{"formula": "interstitial H in a TiN(001)/m-ZrO2(010)/TiN(001) stack with an excess of 5.5 O per nm²", "case": "3.3 Å inside the electrode from interface 1, 9.2×10¹³ per cm²", "xc": "r²SCAN", "remark": "one site in one model; only metastable here; only its sign was checked against measurements", "shift of the electron barrier (positive if the effective work function rises) [eV]": 0.01}
{"formula": "amorphous InGaZnO_x (In/Ga/Zn molar ratio 1/4/1)", "case": "Ga atom (neighbours O at 1.83, 1.83, 1.84 and 1.87 Å; nearest metal Ga at 3.00 Å; 4.42 Å from the defect) at an O vacancy (charge +1; the missing O was bonded to 1 In and 2 Ga; nearest metals In at 1.2 Å, Ga at 2.6 Å, Ga at 3.1 Å, Ga at 3.3 Å and Zn at 3.4 Å)", "xc": "r²SCAN", "remark": "a learned potential made the glass; this form is never the stable one in HSE06", "net s spin on the atom (in its PAW sphere) [electrons]": 0.001, "net p spin on the atom (in its PAW sphere) [electrons]": 0.001, "net d spin on the atom (in its PAW sphere) [electrons]": 0.000}
{"formula": "the gas-phase reaction [Sc(OiPr)3]2 → 2 Sc(OiPr)3", "xc": "r²SCAN-D4//PBE0-D3(BJ)", "remark": "not checked against measurements", "dissociation enthalpy at 298 K [kJ/mol]": 274.2}
{"formula": "elementary step CHCH(C)O* + * → CHCHO* + C* on Ir(211)", "xc": "harmonic transition-state theory on r²SCAN+rVV10//rev-vdW-DF2", "remark": "the same calculation in rev-vdW-DF2 missed its lab check on barriers", "log10 of the forward rate constant in s⁻¹ (200 °C)": 6.8, "log10 of the forward rate constant in s⁻¹ (300 °C)": 7.9, "log10 of the forward rate constant in s⁻¹ (400 °C)": 8.7, "log10 of the backward rate constant in s⁻¹ (300 °C, per site at unit coverages)": 1.1}